First-principles data

interstitial boron in the subsurface region of stepped Ir(211) (1.4 × 10¹⁴ B atoms/cm², most stable position in the 2.15–4.3 Å depth range) was studied in rev-vdW-DF2, where its wavenumber ν̃ of the lowest of three localised boron vibrations in a static lattice equals 662 cm^-1, its middle of the three vibrational frequencies of B (host atoms fixed) equals 681 cm^-1 and its B vib. freq. (fixed host, max. of 3 modes) equals 684 cm^-1.